{"compound": "Ba2Au3Zn4In", "space_group": "P-4m2", "method": "r2SCAN", "wavelength (dip in reflectance) [nm]": 460, "reflectance (dip in reflectance) [%]": 57}
{"compound": "RbZn2MnCl8", "space_group": "P-1", "method": "r²SCAN+U+rVV10", "electron mass (at 4° from [110]) [m_e]": 1.4, "electron mass (at 25° from [1−11]) [m_e]": 5.8, "electron mass (at 15° from [1−1−1]) [m_e]": 18}
{"compound": "PdInGa", "space_group": "Pnma", "method": "r2SCAN", "elastic constant (C44) [GPa]": 63.1, "elastic constant (C55) [GPa]": 22.5, "elastic constant (C66) [GPa]": 27.8}
{"compound": "huntite-type YFe3(BO3)4", "space_group": "R32", "method": "r²SCAN+U", "nearest neighbours (B–O) [Å]": 1.37, "nearest neighbours (Fe–O) [Å]": 1.98, "nearest neighbours (Y–O) [Å]": 2.34}
{"compound": "SrCuSn", "space_group": "P-6m2", "method": "r2SCAN", "mean Bader basin volume (Sr) [Å³]": 20.1, "mean Bader basin volume (Cu) [Å³]": 23.4, "mean Bader basin volume (Sn) [Å³]": 35.5}
{"compound": "Sc8CuAg2", "space_group": "C2/m", "method": "r2SCAN", "states at the Fermi level per eV per atom of its element (Sc 3d)": 0.78, "states at the Fermi level per eV per atom of its element (Cu 3d)": 0.24, "states at the Fermi level per eV per atom of its element (Ag 4d)": 0.049}
{"compound": "Ba7Cr(BO3)6", "space_group": "P-1", "method": "r²SCAN+U", "electrons per atom (filled shells, O 2p)": 5.1, "band centre from the valence band top (filled shells, O 2p) [eV]": -2.39}
{"compound": "CsNaNpF6", "space_group": "P-31c", "method": "HSE06", "calculated band gap [eV]": 4.23}
{"compound": "Sr3Pd2Ag4", "space_group": "C2/m", "method": "r2SCAN", "volume [Å³ per atom]": 25.3}
{"compound": "Na5LiFe2(CO3)2(PO4)2", "space_group": "Pm", "method": "r²SCAN+U shifted to the HSE06 gap", "refractive index at 589 nm (along b)": 1.57, "refractive index at 589 nm (along a)": 1.63, "refractive index at 589 nm (along c)": 1.65}
{"compound": "ZnFeI4", "space_group": "I-4", "method": "r²SCAN+U+rVV10", "energy above hull [meV/atom]": 23, "density [g/cm³]": 4.73, "formation energy with spin-orbit coupling [eV/atom]": -0.512}
{"compound": "ordered Sr0.5Ca0.5Cu2", "space_group": "Immm", "method": "r2SCAN", "elastic constant (C44) [GPa]": 28.4, "elastic constant (C55) [GPa]": 28.2, "elastic constant (C66) [GPa]": 24.5}